Computed values

Crystal  Symmetry  Case  Method  Result
Ba3NbO6  P1  start: r²SCAN  G₀W₀@r²SCAN  band gap by G0W0 from r2SCAN 2.57 eV; least direct gap within one spin by G0W0 from r2SCAN 2.59 eV; splitting of the conduction edge between the spins by G0W0 from r2SCAN 2.72 eV; splitting of the valence edge between the spins by G0W0 from r2SCAN 0.11 eV
Ti4CsGe4Te4  Cmmm  -  r²SCAN  bulk modulus 41 GPa
TiPt5Mg3Sr3O18  C2  -  HSE  calculated band gap 3.82 eV
InSiTe3  R-3  temperature: 600, bands: hse06, carriers: electrons, doping: 19  r²SCAN's bands fitted to HSE06's (with spin-orbit coupling)  band gap of the bands used, in HSE06 with spin-orbit coupling 1.10 eV
Sn7TiMg8N16  R-3m  -  r²SCAN  net moment 0.00 μB per atom
GeO2  I41/amd  -  HSE  net moment 0.00 μB per atom
ordered Ta0.5Nb0.5Ni3(001) slab  P4/mmm  nonmagnetic calculation  r²SCAN  surface energy 2.60 J/m²
BeZn2GeP2Se2  P-4m2  -  HSE  calculated band gap 1.69 eV
Cu5K3Se5  Cmcm  -  r²SCAN+rVV10  density 3.95 g/cm³; energy above competing phases 124 meV/atom; cohesive energy 3.41 eV/atom; states at Fermi level 0.24 per eV per atom
TaOBr3  P21/m  -  r²SCAN  static permittivity 22.8
sodium pentazolate  C2/c  -  HSE  calculated band gap 7.40 eV
Mg3BiN  P63/mmc  -  r²SCAN  shear modulus 48 GPa; Young's modulus 118 GPa